Computed values

Crystal, Symmetry, Case, Theory, Remark, Result
AgCuAl2O4, "P-6m2, No. 187", -, r2SCAN, signs depend on the cell's orientation, r22 (electronic contribution) -0.26 pm/V
Ba2HfZrO6, Fm-3m, at 600 K, r2SCAN, -, cubic anharmonic force as a percentage of the harmonic force at classical thermal displacements 19; percentage of the inverse lifetime of heat-carrying phonons due to four-phonon collisions 32; off-diagonal contribution to lattice thermal conductivity in percent 22
InAlN2, Pna21, -, r2SCAN, -, In-projected ⟨ω_ph⟩ 164 cm⁻¹; Al-projected ⟨ω_ph⟩ 425 cm⁻¹; N-projected ⟨ω_ph⟩ 566 cm⁻¹
Sr2Cu3O5, Cmmm, at 300 K, r2SCAN, -, a-axis phonon thermal conductivity κ_ph 10 W/(m K); lattice thermal conductivity along the b axis 6.7 W/(m K); phonon thermal conductivity parallel to c 4.1 W/(m K)
h-MnInO3, "P63cm, No. 185", -, r2SCAN+U and HSE06, -, maximum longitudinal piezoelectric stress coefficient 0.56 C m⁻²; maximum longitudinal piezoelectric strain constant 2.8 pC/N; maximum shear piezoelectric coefficient d 3.5 pC/N; hydrostatic charge coefficient d_h (absolute value) 0.2 pC/N; maximum longitudinal g coefficient 18.6 mV m/N; maximum thickness-mode electromechanical coupling coefficient k_t² 0.6 %
BaSn(PO4)2, "C2/m, No. 12", -, r2SCAN, -, frequency of the highest phonon mode 1201 cm⁻¹; highest longitudinal-optic mode frequency at the Brillouin zone centre 1201 cm⁻¹
CuCd2(PO4)2, P-1, -, r2SCAN, -, gravimetric heat capacity at constant volume (298 K) 0.465 kJ/(kg K)
cubic Lu2Ge2O7, -, -, r2SCAN, -, static relative permittivity 18.3
CsNdO2, "P63/mmc, No. 194", -, r2SCAN, -, highest infrared-active longitudinal optical mode frequency 456 cm⁻¹
Ca2IrPdZn, Imm2, -, r2SCAN, -, phonon energy at which the cumulative resistivity at 77 K reaches 50% of its total 11 meV
Y5Mo2O12, Pmn21, -, r2SCAN+U, -, √⟨u²⟩ per Cartesian component for Y at 298 K 0.064 Å; √⟨u²⟩ per Cartesian component for Mo at 298 K 0.061 Å; √⟨u²⟩ per Cartesian component for O at 298 K 0.078 Å
CuAlP2Se6, "R3, No. 146", -, r2SCAN+rVV10, -, root-mean-square displacement of selenium along the c axis at 298 K 0.142 Å; rms displacement of Se perpendicular to c at 298 K 0.102 Å
Li3GdSb2, "P-3m1, No. 164", T = 600 K, r2SCAN, -, median mean free path of heat-carrying phonons 22 nm; κ-weighted median phonon speed 2.1 km/s; median heat-carrier lifetime 10 ps
ZnBeSe2, "I-42d, No. 122", -, r2SCAN, without LO-TO splitting, highest optical phonon frequency at Γ 512 cm⁻¹
Cu4TiS4, "I-42m, No. 121", T = 600 K, r2SCAN, -, median mean free path of heat-carrying phonons 31 nm; κ-weighted median phonon speed 2.6 km/s; median heat-carrier lifetime 9.5 ps
CuZn2AlTe4, I-42m, holes, HSE06+SOC, -, S at carrier concentration 1e+18 cm⁻³ and T = 300 K 453 μV/K; S at carrier concentration 1e+19 cm⁻³ and T = 300 K 261 μV/K; S at carrier concentration 1e+20 cm⁻³ and T = 300 K 101 μV/K; S at carrier concentration 1e+21 cm⁻³ and T = 300 K 32 μV/K